{"compound": "PtPd3Ni4", "space_group": "I4/mmm", "method": "HSE06", "density of states within about 0.2 eV of the Fermi energy [states/eV per atom]": 0.402, "spin polarization near EF [%]": -49.93, "maximum local spin moment [Bohr magnetons]": 1.287}
{"compound": "hafnium disulfide (HfS2)", "system": "2D form", "method": "PBEsol", "remark": "without LO-TO splitting", "top zone-centre optical mode [cm⁻¹]": 324}
{"compound": "SrCuCl4", "space_group": "I4/mcm", "method": "r2SCANh", "maximum local spin moment [Bohr magnetons]": 0.603}
{"compound": "Ti3S4Te2", "space_group": "P-3m1", "system": "in the Hf3S4Te2 lattice", "method": "HSE06+D3(BJ)", "calculated band gap [eV]": 0.00}
{"compound": "K4AuCuAsP", "space_group": "Cm", "system": "pressurized to 3 GPa", "method": "r2SCAN", "remark": "doubtful", "hole effective mass (harmonic mean over directions) [m_e]": 2.375}
{"compound": "TaNbTi4Mo2", "space_group": "P-4m2", "method": "PET-OMat-S (machine-learned potential)", "min. optical phonon freq. at Γ (imag. as negative) [cm⁻¹]": 87.79}
{"compound": "RhCu7", "space_group": "P-6m2", "system": "pressurized to 2.5 GPa", "method": "PBEsol", "V/N [Å³/atom]": 12.8}
{"compound": "Mo2Pt2Se5Te3", "space_group": "Pm", "system": "in the Hf2Pt2Se5Te3 lattice", "method": "HSE06", "calculated band gap [eV]": 0.00}
{"compound": "C4H12Ag2N4O8Pt", "space_group": "P21/c", "method": "rVV10", "remark": "doubtful", "hole effective mass (harmonic mean over directions) [m_e]": 1.012}
{"compound": "NbMoRuIr5", "space_group": "Pmm2", "method": "r2SCAN", "V/N [Å³/atom]": 14.6}
{"compound": "Zr4TiRuN6", "space_group": "Amm2", "method": "r2SCAN", "density of states within about 0.4 eV of the Fermi energy [states/eV per atom]": 0.380}
{"compound": "Ta5Au3", "space_group": "P4/mmm", "method": "r2SCAN", "ΔHf [eV atom⁻¹]": -0.08}
{"compound": "NaCaIrH6", "space_group": "P4/nmm", "system": "+0.8% (001) biaxial strain", "method": "r2SCAN", "V/N [Å³/atom]": 10.7}
{"compound": "Zn2CoSn", "space_group": "P6_3/mmc", "method": "SevenNet-l3i5 (machine-learned potential)", "V/N [Å³/atom]": 15.7}
{"compound": "V2Cr2Al5", "space_group": "Immm", "system": "-1% (001) biaxial strain", "method": "r2SCAN", "remark": "doubtful", "calculated band gap [eV]": 0.00}
{"compound": "Nb8Rh", "space_group": "Fmmm", "method": "r2SCAN+SOC", "V/N [Å³/atom]": 17.4}